Computed values

Compound & Symmetry & Method & Result \\
\hline
CdMn7In16O32 & P-43m & r2SCAN+U & bulk modulus 149 GPa \\
MgAl4Te7 & P1 & HSEsol & ΔEf -0.63 eV per atom \\